DFT-HSE06 run on CsMgScS3 in Cmcm finished: calculated lowest direct bandgap = 3.54 eV, calculated band gap in the presence of spin-orbit coupling = 3.28 eV
DFT-r2SCAN run on LiSr₃Be₃(BO₃)₃F₄ in R3m finished: energy separation between the two highest valence bands = 0.45 eV
DFT-r2SCAN run on K3LiSiO4 in P21/c finished: stiffness matrix element C44 = 14.3 GPa, stiffness matrix element C55 = 26.3 GPa, stiffness matrix element C66 = 11.5 GPa, stiffness matrix element C15 = -0.8 GPa, stiffness matrix element C25 = -2.8 GPa, stiffness matrix element C35 = -7.1 GPa
r2SCAN+U run on BaCr(BO3)2 in P-1 finished: magnetic polarization J = 0.20 T
r2SCAN+rVV10 run on Ba2BS6 in P21/c finished: electron effective mass m* = 4.50 m₀
DFT-r2SCAN run on YAgAu4Al2 in R-3m finished: N(E_F) = 0.35 per eV per atom
DFT-r2SCAN run on NiPd4Se8 in R-3m finished: Ni local moment = 0.95 μB
DFT-r2SCAN run on YPt₄Zn₂Al in R3̄m finished: Im ε_inter at ħω = 0.5 eV = 83, Im ε_inter at ħω = 0.75 eV = 50, Im ε_inter at ħω = 1 eV = 39, Im ε_inter at ħω = 1.25 eV = 26, Im ε_inter at ħω = 1.5 eV = 25, Im ε_inter at ħω = 2 eV = 16
DFT-r2SCAN run on Ca₂NiPt₄Sb₃ in P4̄m2 finished: cell volume per atom = 21.1 A^3/atom
r2SCAN+U+rVV10 run on WSe₆ICl₆ in P1̄ finished: electron m* at 9° relative to the a axis = 1.4 m₀, electron effective mass at 7° from the normal to the ac plane = 3.1 m₀, electron effective mass m_e* at 10° from the (001) normal = 5.9 m₀
r2SCAN+rVV10 run on Cs3Ag2PdCl9 in P-3m1 finished: CIELAB lightness = 59, CIELAB a* = 1, CIE b* = 36, CIELAB chroma C* = 36
DFT-r2SCAN run on Sc2ZrAlC in P4/mmm finished: K_0 = 118 GPa